Calculated properties

Q: What does r2SCAN give for the neutral Sr vacancy (site 1 of 2) in Fe2O9SnSr3 (P-3) (periodic cell with 45 atoms)?
A: The density of states within about 0.4 eV of the Fermi energy is 0.200 states/eV per atom, the electron spin polarization in an energy window around EF is 31.30 %, the net spin magnetic moment per cell is 22.02 μ_B and the largest on-site spin moment is 3.140 μ_B.